Simulation summary

- WMoIr2Co4 intermetallic [Amm2, No. 38]: AM05 total magnetic moment per atom 0.20 μ_B/atom
- plutonium iridium silicide (PuIr2Si2) [P4/nmm, No. 129], +0.75% uniaxial strain along [110]: DFT (r2SCAN) (remark: not the ground state) total magnetic moment per atom 1.03 μ_B/atom
- nickel iron vanadium oxide (Ni3Fe2VO8) [R-3m, No. 166]: PBE+U total magnetic moment per atom 0.21 μ_B/atom
- copper tin zinc oxide (CuSnZn2O4) [Pmm2, No. 25]: hybrid DFT (HSE06) total magnetic moment per atom 0.12 μ_B/atom
- Fe4CoSn2 intermetallic [R-3m, No. 166], at 3 GPa: SCAN+rVV10 total magnetic moment per atom 1.66 μ_B/atom
- silver manganese silicide (AgMnSi) [P4/nmm, No. 129]: OFR2 total magnetic moment per atom 0.71 μ_B/atom
- TiRhCoGa intermetallic [F-43m, No. 216]: DFT (LDA) (remark: not the ground state) total magnetic moment per atom 0.13 μ_B/atom
- RuCo7 intermetallic [Pmmm, No. 47]: DFT (r2SCAN) total magnetic moment per atom 1.74 μ_B/atom
- HfMn2Hg3 intermetallic [P4/mmm, No. 123]: HSE03 total magnetic moment per atom 0.00 μ_B/atom
- NbCu7 [Fm-3m]: DFT (LDA) (remark: doubtful: the smearing may have much effect on the result) total magnetic moment per atom 0.00 μ_B/atom
- Pu2Co [P-62m]: SOGGA total magnetic moment per atom 3.41 μ_B/atom
- MnFeCoNi5 intermetallic [Amm2, No. 38]: DFT (r2SCAN) total magnetic moment per atom 1.46 μ_B/atom